Simulation summary

Pd₂B(101) (Pnnm) / DFT-PBEsol / surface energy γ: 1.8 J/m²
La₁₇Sc₆SbO₃₆(1-20) (P1) / DFT-r2SCAN (remark: may be polar) / surface energy γ: 1.0 J/m²
Li2Mn5Si5O16 (P1), (1-10) surface / r²SCAN+U (remark: may be polar) / surface energy γ: 1.0 J/m²
ThSbSe (P4/nmm), (001) surface / DFT-r2SCAN / surface energy γ: 0.6 J/m²
MnRhGe(112) (Pnma) / DFT-r2SCAN / surface energy γ: 1.5 J/m²
HfZrIr(101) (Fmmm) / DFT-r2SCAN / surface energy γ: 2.1 J/m²
Fe₁₃Ir₃(100) (P4/mmm) / DFT-r2SCAN / surface energy γ: 2.7 J/m²
CaAg₆Ga₂(102) (P4/mmm) / DFT-r2SCAN / surface energy γ: 1.0 J/m²
Mo2RuB2 (Pnnm), (210) surface / DFT-r2SCAN / surface energy γ: 3.2 J/m²
Bi15AlO24 (P1), (10-1) surface / DFT-r2SCAN / surface energy γ: 0.2 J/m²
CrB-type niobium monoboride(131) / DFT-r2SCAN / surface energy γ: 3.3 J/m²
wurtz-stannite Cu₂CdSiS₄(010) / DFT-r2SCAN / surface energy γ: 0.2 J/m²
AuIn(210) (Pnma) / RPBE / surface energy γ: 0.3 J/m²
Na₂BaSnS₄(101) (I-42m) / DFT-r2SCAN (remark: perhaps lowered by a distortion) / surface energy γ: 0.5 J/m²
YAgBi2 (P4/nmm), (001) surface / DFT-r2SCAN / surface energy γ: 0.5 J/m²
YIrCu(101) (Pnma) / r²SCAN+rVV10 / surface energy γ: 1.7 J/m²
ludwigite-type Ni₂AlO₂(BO₃), (101) face / r²SCAN+U / surface energy γ: 1.5 J/m²
molybdenum trifluoride (MoF₃) (R-3c), (01-12) face / r²SCAN+rVV10 / surface energy γ: 1.1 J/m²
LaZrPt(112) (Pnma) / DFT-r2SCAN / surface energy γ: 1.2 J/m²
Na₆MgTi₃Si₂O₈(PO₄)₄(1-10) (P1) / r²SCAN+rVV10 / surface energy γ: 1.0 J/m²
PbSn₃(001) (P-4m2) / DFT-r2SCAN / surface energy γ: 0.5 J/m²
VMo₂O₆(211) (P4₂/mnm) / r²SCAN+U+rVV10 / surface energy γ: 1.5 J/m²
luberoite (Pt₅Se₄), (10-3) face / DFT-r2SCAN / surface energy γ: 0.7 J/m²
orthorhombic perovskite calcium titanate(121) / r²SCAN+U+rVV10 / surface energy γ: 1.4 J/m²
Fe₂Ni(151) (Cmcm) / DFT-r2SCAN / surface energy γ: 2.4 J/m²
VMn (Pm-3m), (100) surface / DFT-r2SCAN / surface energy γ: 2.2 J/m²
Hf₃ZrN(111) (Cm) / r²SCAN+rVV10 / surface energy γ: 2.4 J/m²
Y2Cu2Zn (Immm), (112) surface / DFT-PBEsol / surface energy γ: 1.2 J/m²
Sr₃Zn₄Ge₄(010) (Immm) / r²SCAN+rVV10 / surface energy γ: 1.1 J/m²
Ca₃GeN₃(0001) (R-3) / DFT-r2SCAN / surface energy γ: 1.0 J/m²
LiBeAs (P4/nmm), (001) surface / DFT-r2SCAN / surface energy γ: 0.4 J/m²
Zr₃GaC(150) (Cmcm) / DFT-r2SCAN / surface energy γ: 2.0 J/m²